First-principles data

Crystal	System	Functional	Remark	Result
amorphous SiO2 surface with 4.1 OH nm⁻²	etch step (*O)2Si(OH)2 + HF(g) → (*O)SiF(OH)2 + *OH (HF breaking the Si-O back bond), Si site, starting Si-O bonds (Å): 1.60, 1.63, 1.64, 1.64, cell 1.45 nm²	transition-state theory on rev-vdW-DF2//r²SCAN+rVV10	r2SCAN+rVV10 missed its lab check on barriers; one patch of a glass that a learned potential made; one site of one small amorphous model; the surface is metastable, as it has a lower form	log10 of the reaction rate per free site (s⁻¹) from the gas at 1 Torr and 25 °C -5.4; log10 of the reaction rate per free site (s⁻¹) from the gas at 1 Torr and 250 °C -2.0; log10 of the reaction rate per free site (s⁻¹) from the gas at 1 Torr and 600 °C -0.1; lg(k/s⁻¹) at 25 °C, reactant already adsorbed -4.6; lg(k/s⁻¹) at 250 °C, reactant already adsorbed 2.6; lg(k/s⁻¹) at 600 °C, reactant already adsorbed 6.4
Si(100)-2×1 with the dangling bond of every dimer atom saturated by one F	etch step (*Si)2(*SiF)SiF + HF(g) → (*Si)2SiF2 + *SiHF (HF breaking the Si-Si dimer bond; biaxially strained by -2%), in-plane cell area of 1.14 nm²	transition-state theory on HSE06-D3(BJ)//r²SCAN+rVV10	r2SCAN+rVV10 missed its lab check on barriers	log10 of the reaction rate per free site in s⁻¹ from the gas phase at 1 Torr and 25 °C -18.8; log10 of the reaction rate per free site in s⁻¹ from the gas phase at 1 Torr and 250 °C -9.5; log10 of the reaction rate per free site in s⁻¹ from the gas phase at 1 Torr and 600 °C -4.5; log10 of the rate constant in s⁻¹ for passage from the adsorbed state through the TS at 25 °C -13.7; log10 of the rate constant in s⁻¹ for passage from the adsorbed state through the TS at 250 °C -2.5; log10 of the rate constant in s⁻¹ for passage from the adsorbed state through the TS at 600 °C 3.4
otherwise H-passivated Si(001)-2×1 surface with rebonded SB steps	reaction SiH3CH3(g) → SiH2CH3* + H* (dissociative adsorption) at two neighbouring rebonded atoms at a step's foot (bare Ge and bare Ge), surface supercell of 4.73 nm²	transition-state theory on HSE06-D3(BJ)//r²SCAN+rVV10	r2SCAN+rVV10 missed its lab check on barriers	log10 of the reaction rate per free site in s⁻¹ from the gas at 1 Torr and 400 °C 4.4; log10 of the reaction rate per free site in s⁻¹ from the gas at 1 Torr and 600 °C 3.9; log10 of the reaction rate per free site in s⁻¹ from the gas at 1 Torr and 800 °C 3.7; log10 of the reaction rate per free site in s⁻¹ from the gas at 1 Torr and 1000 °C 3.5; common logarithm of the rate constant in s⁻¹ for the adsorbed reactant to cross the barrier at 400 °C 10.6; common logarithm of the rate constant in s⁻¹ for the adsorbed reactant to cross the barrier at 600 °C 11.0